DFT results

formula	space group	system	theory	remark	result
zinc-blende silicon carbide	-	native C interstitial, total magnetic moment 0 μB for q = +2 and 1 μB for q = +1	HISS	such values missed their lab check	E_em for electron capture at q = +2 (vertical, if radiative) 0.91 eV; vertical electron photoionization energy of the defect in charge state +1 2.14 eV; vertical photoluminescence energy for hole capture at charge +1 0.62 eV; vertical optical ionization energy, hole to the valence band, initial charge state +2 1.84 eV
monoclinic zirconium oxide	-	substitutional Pd impurity at the Zr site, net magnetization 2 μB (q = +2), 1 μB (q = +1), metastable geometry for q = +1	HSE06	the same atoms are lower as another defect; such energies were too low in their lab check	E_em for electron capture at q = +2 (vertical, if radiative) 3.95 eV
ordered Hf0.5Zr0.5O2	Pc	substitutional N impurity at the O site, 2Hf+2Zr-coordinated O site (mean 2.19 Å), net spin polarization 1 μB in the 0 charge state and 0 μB in the -1 charge state, 0 state taken in its metastable configuration	HISS	one charge is never the lowest (negative U); such values missed their lab check	E_em for electron capture at q = 0 (vertical, if radiative) 2.96 eV; vertical electron photoionization energy of the defect in charge state -1 5.63 eV
monoclinic hafnium dioxide	-	complex of a vacant O site and a substitutional C impurity at the O site, on O bonded to 4 Hf at 2.20 Å on average and O bonded to 3 Hf at 2.08 Å on average, magnetization 1 μB per cell at charge +1 and 0 μB per cell at charge 0	HSE06	one charge is never the lowest (negative U); such energies were too low in their lab check	E_em for electron capture at q = +1 (vertical, if radiative) 2.35 eV; vertical electron photoionization energy of the defect in charge state 0 4.42 eV
A-lanthanum(III) oxide	-	substitutional Si impurity at the La site, net magnetization 1 μB (q = 0), 0 μB (q = -1), metastable geometry for q = 0	DD-r²SCAN	one charge is never the lowest (negative U); such values missed their lab check	E_em for electron capture at q = 0 (vertical, if radiative) 0.46 eV; vertical electron photoionization energy of the defect in charge state -1 3.23 eV